## LiYSn intermetallic (No. 189)
r2SCAN results
magnetization M: 0.0 μB/atom

## VO (vanadium oxide) (No. 194)
r2SCAN results
ρ: 5.81 g/cm^3
cohesion energy: 5.69 eV/atom
lab value: VO (Fm-3m): density 5.6 g/cm³; VO (cubic, Fm-3m): cohesive energy 6.1555 eV per atom (0 K)

## Rb3As7 (Cm)
r2SCAN+rVV10 results
magnetization M: 0.0 μB/atom

## B4 Cr4 H1 Ni1 (No. 44)
r2SCAN results
formation energy from the elements: -0.3 eV/atom

## Cs3Au3Sb2 (Cmcm)
r2SCAN results
formation energy from the elements: -0.6 eV/atom

## Ru$_{2}$NbSn intermetallic (No. 225)
PBEsol results
formation energy from the elements: -0.2 eV/atom

## KGaGe (P-6m2)
r2SCAN results
magnetization M: 0.0 μB/atom

## KSb(BF4)F3 (P3)
PBE results
calculated E$_{gap}$: 5.8 eV

## Ba2SrWO6 (R-3)
HSEsol results
magnetization M: 0.0 μB/atom

## antifluorite Rb2S (Fm-3m)
G0W0 from r2SCAN results
calculated direct–fundamental quasiparticle gap difference (G₀W₀, electron–hole interaction neglected): 0.38 eV

## S3 Se1 Si2 (No. 5)
r2SCANh results
calculated smallest valence-to-conduction band separation at the same k-point: 3.96 eV
ρ: 2.75 g/cm^3
energy relative to competing phases: 26 meV atom⁻¹

## cubic LaTiO3 (Pm-3m), no spin
PBE results
bulk modulus: 183 GPa